r2SCAN predicts that ZrHfNiSi3 (space group Amm2) has a volumetric mass density of 7.035 g/cm^3, an average distance from each atom to its closest neighbor of 2.543 angstrom, an a of 3.651 angstrom, a unit cell dimension b of 3.746 angstrom, a c-axis lattice parameter of 14.24 angstrom and an average of the 10 shortest interatomic distances from the Hf site of 2.738 angstrom. PBEsol predicts that Ba3SrPt2I2 (space group Pm) has a volumetric mass density of 6.936 g/cm^3, an average distance from each atom to its closest neighbor of 3.205 angstrom, an a of 6.393 angstrom, a unit cell dimension b of 4.634 angstrom, a c-axis lattice parameter of 9.380 angstrom and a lattice angle β of the conventional cell of 99.82 degrees. PBEsol gives SrLuAgSe3 (space group Cmcm) a volumetric mass density of 6.976 g/cm^3, an average distance from each atom to its closest neighbor of 2.704 angstrom, an a of 4.090 angstrom, a unit cell dimension b of 13.57 angstrom, a c-axis lattice parameter of 10.42 angstrom and an average of the 6 shortest interatomic distances from the Lu site of 2.854 angstrom. r2SCAN gives Ni2Cu2InSn (space group I4mm) a volumetric mass density of 9.053 g/cm^3, an average distance from each atom to its closest neighbor of 2.527 angstrom, an a of 3.650 angstrom, a c-axis lattice parameter of 13.16 angstrom and an average of the 9 shortest interatomic distances from the Ni site of 2.571 angstrom. r2SCAN predicts that OsGa (space group Pm-3m) has a volumetric mass density of 15.70 g/cm^3, an average distance from each atom to its closest neighbor of 2.614 angstrom, an a of 3.018 angstrom and an average of the 8 shortest interatomic distances from the Os site of 2.614 angstrom. r2SCAN predicts that Nb5Mo (space group Cmmm) has a volumetric mass density of 8.830 g/cm^3, an average distance from each atom to its closest neighbor of 2.806 angstrom, an a of 4.623 angstrom, a unit cell dimension b of 13.96 angstrom, a c-axis lattice parameter of 3.265 angstrom and a mean interatomic distance between niobium and its 12 nearest neighbouring atoms of 2.979 angstrom. Experiment gives Mg2SnO4 (Fd-3m) a density of 4.74 g/cm³. HSE06 predicts that Mg2SnO4 (space group Imma) has a volumetric mass density of 4.813 g/cm^3, an average distance from each atom to its closest neighbor of 1.989 angstrom, an a of 6.036 angstrom, a unit cell dimension b of 12.31 angstrom, a c-axis lattice parameter of 8.592 angstrom and an average of the 4 shortest interatomic distances from the Sn site of 1.954 angstrom. r2SCAN gives Hf2WTiSi4 (space group Pmm2) a volumetric mass density of 8.920 g/cm^3, an average distance from each atom to its closest neighbor of 2.646 angstrom, an a of 3.129 angstrom, a unit cell dimension b of 8.204 angstrom, a c-axis lattice parameter of 5.083 angstrom and an average of the 12 shortest interatomic distances from the Hf site of 2.898 angstrom. PBEsol predicts that YInS2 (space group R-3m) has a volumetric mass density of 4.540 g/cm^3, an average distance from each atom to its closest neighbor of 2.825 angstrom, an a of 3.916 angstrom, a c-axis lattice parameter of 22.13 angstrom and an average of the 6 shortest interatomic distances from the Y site of 2.722 angstrom. r2SCAN gives Ge3SiO8 (space group Immm) a volumetric mass density of 5.803 g/cm^3, an average distance from each atom to its closest neighbor of 1.825 angstrom, an a of 5.642 angstrom, a unit cell dimension b of 6.150 angstrom, a c-axis lattice parameter of 6.168 angstrom and an average of the 6 shortest interatomic distances from the Ge site of 1.880 angstrom. r2SCAN gives Ti3MoC2N2 (space group P4mm) a volumetric mass density of 6.134 g/cm^3, an average distance from each atom to its closest neighbor of 2.118 angstrom, an a of 3.031 angstrom, a c-axis lattice parameter of 8.591 angstrom and an average of the 6 shortest interatomic distances from the Mo site of 2.162 angstrom. PBEsol predicts that Sc2InN3 (space group P2/m) has a volumetric mass density of 5.848 g/cm^3, an average distance from each atom to its closest neighbor of 2.248 angstrom, an a of 5.565 angstrom, a unit cell dimension b of 3.209 angstrom, a c-axis lattice parameter of 7.847 angstrom and a lattice angle β of the conventional cell of 90.54 degrees. r2SCAN predicts that AgPtAs (space group F-43m) has a volumetric mass density of 10.89 g/cm^3, an average distance from each atom to its closest neighbor of 2.655 angstrom, an a of 6.132 angstrom and an average of the 4 shortest interatomic distances from the Ag site of 2.655 angstrom. r2SCAN predicts that InAsO4 (space group Cmmm) has a volumetric mass density of 6.364 g/cm^3, an average distance from each atom to its closest neighbor of 1.877 angstrom, an a of 6.434 angstrom, a unit cell dimension b of 6.820 angstrom, a c-axis lattice parameter of 3.018 angstrom and an average of the 6 shortest interatomic distances from the In site of 2.129 angstrom. r2SCAN predicts that In3GaAs2P2 (space group Pmm2) has a volumetric mass density of 5.078 g/cm^3, an average distance from each atom to its closest neighbor of 2.497 angstrom, an a of 4.165 angstrom, a unit cell dimension b of 8.323 angstrom, a c-axis lattice parameter of 5.904 angstrom and an average of the 4 shortest interatomic distances from the P site of 2.525 angstrom. r2SCAN predicts that NbCd2Ag (space group P4/mmm) has a volumetric mass density of 9.473 g/cm^3, an average distance from each atom to its closest neighbor of 2.906 angstrom, an a of 2.906 angstrom, a c-axis lattice parameter of 8.836 angstrom and an average of the 12 shortest interatomic distances from the Cd site of 2.980 angstrom. r2SCAN gives Sc2Ru3Al (space group Cmmm) a volumetric mass density of 7.619 g/cm^3, an average distance from each atom to its closest neighbor of 2.662 angstrom, an a of 4.351 angstrom, a unit cell dimension b of 13.21 angstrom, a c-axis lattice parameter of 3.186 angstrom and an average of the 8 shortest interatomic distances from the Al site of 2.674 angstrom. r2SCAN predicts that Mg2Ge2P3N (space group C2) has a volumetric mass density of 3.318 g/cm^3, an average distance from each atom to its closest neighbor of 2.117 angstrom, an a of 11.15 angstrom, a unit cell dimension b of 5.542 angstrom, a c-axis lattice parameter of 5.466 angstrom and a lattice angle β of the conventional cell of 117.0 degrees. r2SCAN gives TiIrP (space group F-43m) a volumetric mass density of 9.352 g/cm^3, an average distance from each atom to its closest neighbor of 2.500 angstrom, an a of 5.774 angstrom and an average of the 4 shortest interatomic distances from the P site of 2.500 angstrom. r2SCAN predicts that Cs2NaGaCl6 (space group Fm-3m) has a volumetric mass density of 3.446 g/cm^3, an average distance from each atom to its closest neighbor of 2.679 angstrom, an a of 10.33 angstrom and an average of the 6 shortest interatomic distances from the Na site of 2.778 angstrom. r2SCAN predicts that In5N2P2As (space group R3m) has a volumetric mass density of 5.610 g/cm^3, an average distance from each atom to its closest neighbor of 2.349 angstrom, an a of 3.937 angstrom, a c-axis lattice parameter of 48.90 angstrom and a mean distance between the In site and its first-shell neighbors of 2.420 angstrom. r2SCAN gives MgSn2ZnTe4 (space group C2/m) a volumetric mass density of 6.070 g/cm^3, an average distance from each atom to its closest neighbor of 2.988 angstrom, an a of 14.38 angstrom, a unit cell dimension b of 4.304 angstrom, a c-axis lattice parameter of 7.509 angstrom and a lattice angle β of the conventional cell of 99.53 degrees. r2SCAN gives VTiWSi6 (space group P2) a volumetric mass density of 6.282 g/cm^3, an average distance from each atom to its closest neighbor of 2.496 angstrom, an a of 4.619 angstrom, a unit cell dimension b of 6.412 angstrom, a c-axis lattice parameter of 4.639 angstrom and a lattice angle β of the conventional cell of 119.8 degrees. r2SCAN gives Ba2Cd3AgGe4 (space group C222) a volumetric mass density of 6.846 g/cm^3, an average distance from each atom to its closest neighbor of 2.838 angstrom, an a of 6.607 angstrom, a unit cell dimension b of 11.24 angstrom, a c-axis lattice parameter of 6.601 angstrom and an average of the 4 shortest interatomic distances from the Ag site of 2.769 angstrom.